Calculated properties

Crystal  Case  Method  Remark  Initial-state O 1s binding-energy shift (relative to its element's mean in the defect-free film) [eV]  Initial-state O 1s binding-energy shift (relative to the same atom without the defect) [eV]
amorphous InGaZnO4 of low density (4.75 g/cm³)  O atom (bonded to 1 In, 1 Ga and 2 Zn; 3.20 Å from the defect) at interstitial H (charge +1; as a hydroxyl; nearest metals Ga at 2.2 Å, Zn at 2.3 Å, Zn at 2.4 Å, In at 3.1 Å and Ga at 3.1 Å)  DFT (r2SCAN)  not checked against measurements; a learned potential made the glass; includes a lasting rearrangement of the glass; without the cell's charged background, about 0.2 eV higher per unit of positive charge; with the core hole its sign may differ  0.72  0.14